First-principles data

- Mg2Pt9Sb (space group P4/mmm): SOGGA density of states within about 0.4 eV of the Fermi level 0.590 states/eV per atom
- Se3Zr (space group No. 11), selenium-site titanium (site 3 of 3), 1 in every 24 substituted: HSE06+D3(BJ) density of states within about 0.4 eV of the Fermi level 0.150 states/eV per atom, spin polarisation near the Fermi level 0.02 %, net spin moment of the cell 2 μB, largest spin moment on one atom 1.206 μB
- Nb5Se4 (space group I4/m), Zr substituting for Nb (12-fold site), 1 in 15: DFT (r2SCAN) density of states within about 0.4 eV of the Fermi level 0.527 states/eV per atom
- β′-Mg9Si5, silicon-site manganese (site 3 of 3), 1 in every 10 substituted: hybrid DFT (HSE06) density of states within about 0.4 eV of the Fermi level 0.160 states/eV per atom, spin polarisation near the Fermi level -22.84 %, net spin moment of the cell 4.798 μB, largest spin moment on one atom 4.672 μB
- Ag3Pd (space group No. 194), neutral silver on the palladium site, simulation box of 24 atoms: HISS density of states within about 0.4 eV of the Fermi level 0.184 states/eV per atom
- Al3Nb2Zn (space group No. 194): HISS density of states within about 0.4 eV of the Fermi level 0.284 states/eV per atom
- NbS6Se2W3 (space group No. 187), neutral selenium on the sulfur site (site 1 of 3), simulation box of 36 atoms: GFN1-xTB (tight binding) density of states within about 0.4 eV of the Fermi level 0.343 states/eV per atom
- In3La9O2 (space group No. 164), indium-site tin (site 2 of 2), 1 in every 6 substituted: MS-PBEl density of states within about 0.4 eV of the Fermi level 0.923 states/eV per atom